Calculated properties

Q: What does transition-state theory on RPBE//r²SCAN+rVV10 give for the etch step (*O)SiF3 + HF(g) + NH3(g) → *OH + NH3(g) + SiF4(g) (HF breaking the last Si-O back bond, with NH3 as the proton's relay) on α-cristobalite SiO₂(101) surface with 4.9 single silanols/nm² (1.63 nm² supercell) (remark: r2SCAN+rVV10 missed its lab check on barriers; a barrierless path may exist; a higher saddle may lie on the way; a lower path may exist; a proton is already shared or passed in the adsorbed state; the products lie above the transition state; the saddle covers only a later part of the step; this method's largest rise lies between other states)?
A: The log10 of the rate constant of crossing the barrier in s⁻¹ (from the adsorbed state, 25 °C) is 6.9, the log10 of the rate constant of crossing the barrier in s⁻¹ (from the adsorbed state, 250 °C) is 9.9 and the log10 of the rate constant of crossing the barrier in s⁻¹ (from the adsorbed state, 600 °C) is 11.5.

Task: estimate the DFT (r2SCAN) result for an O atom (bonded to 3 In and 1 Zn; 3.52 Å from the defect) at interstitial H (charge -1; as a hydroxyl; nearest metals In at 2.4 Å, In at 2.7 Å, In at 2.8 Å, In at 2.8 Å and Zn at 3.2 Å) in amorphous In-Zn-O with In:Zn = 5:1 (remark: not checked against measurements; a learned potential made the glass; it may ionize in a larger cell; metals trap two of the electrons, and in HSE06 such forms are almost never as stable as charge +1; includes a lasting rearrangement of the glass; without the cell's charged background, about 0.2 eV higher per unit of positive charge; with the core hole its sign may differ).
Answer: initial-state O 1s binding-energy shift (relative to its element's mean in the defect-free film) -0.23 eV and initial-state O 1s binding-energy shift (relative to the same atom without the defect) 0.22 eV

Task: estimate the DFT (r2SCAN) result for 4H-SiC (P63mc) with Se on 2.78% of the Si sites (1.3×10²¹ cm⁻³) (periodic array of neutral dopants, site beside 4 C (quasi-cubic), at the undoped r2SCAN lattice, site symmetry 3m, no spin-orbit coupling) (remark: not checked against measurements; another form is close in energy, and other methods may prefer it).
Answer: shift of the valence band edge on doping (aligned at the host's cores) -0.052 eV, spectral weight kept by the valence band edge 98 %, share of the valence band edge on Se 0.5 %, shift of the conduction band edge on doping (aligned at the host's cores) -0.103 eV, spectral weight kept by the conduction band edge 86 % and share of the conduction band edge on Se 14 %

Task: estimate the LAK on r²SCAN geometries result for a Zn atom (neighbours O at 1.92, 1.98 and 2.08 Å; H at 1.75 Å; nearest metal Zn at 2.95 Å; 1.75 Å from the defect) at an O vacancy with one H 3.0 Å away (charge -1; as H on metal; the missing O was bonded to 2 Ga and 2 Zn; the metals nearest to the vacant site are Ga at 1.1 Å, Ga at 1.7 Å, Zn at 2.5 Å, Ga at 3.2 Å and Zn at 3.4 Å) in amorphous Ga-Zn-O with Ga:Zn = 2:1 (remark: such values missed their lab check; a learned potential made the glass; metals trap two of the electrons; includes a lasting rearrangement of the glass).
Answer: quadrupole coupling C_Q of ⁶⁷Zn -20.9 MHz and field-gradient asymmetry η 0.84

Task: estimate the LAK on r²SCAN geometries result for a Ga atom (bonded to 4 O; 3.88 Å from the defect) at an O vacancy holding one H (charge +1; as H on metal; the missing O was bonded to 2 Ga and 1 Zn; nearest metals Ga at 1.7 Å, Zn at 2.0 Å, Ga at 2.5 Å, Ga at 2.8 Å and Ga at 3.2 Å) in amorphous Ga-Zn-O with Ga:Zn = 5:1 (remark: such values missed their lab check; a learned potential made the glass).
Answer: quadrupole coupling C_Q of ⁷¹Ga -21.6 MHz

Q: What does r²SCAN+rVV10 give for an isolated Zr adatom on clean anatase TiO₂(101) (remark: the program warned about an electronic state)?
A: The distance to the nearest O atom (at the easiest hop's saddle) is 1.94 Å, the height above the clean surface's outermost atom (at the easiest hop's saddle) is 0.70 Å, the Bader charge (at the easiest hop's saddle) is 1.88 e and the magnitude of its Hirshfeld spin moment (at the easiest hop's saddle) is 0.12 μB.

Q: What does DFT (r2SCAN) give for a Ca dopant on a C site in orthorhombic Si₂CN₄ (Aea2, #41) (remark: this charge state isn't settled)?
A: The distance from the Ca atom to its nearest neighbour, N (charge -1) is 2.24 Å, the displacement of the Ca atom from the lattice site (charge -1) is 1.91 Å, the distance from the Ca atom to its nearest neighbour, N (charge -2) is 2.09 Å and the displacement of the Ca atom from the lattice site (charge -2) is 1.79 Å.

Task: estimate the PBEsol ΔSCF on r²SCAN+rVV10 geometries result for a Cl atom (in Cl3Si; bonded to Si; one of 3 alike) of the adsorbed product of the step SiCl3* → SiCl2* + Cl* (earlier: Si2Cl6 dissociates at its bond to SiCl3; SiCl3 = trichlorosilyl) on pristine p(2×2)-reconstructed Si(100) with buckled dimers (surface concentration Γ = 0.85 nm⁻²) (remark: not checked against measurements; the product may have lower forms).
Answer: core-level Cl 2p3/2 binding-energy shift (relative to Cl bonded to Si in gaseous Si2Cl6) -1.84 eV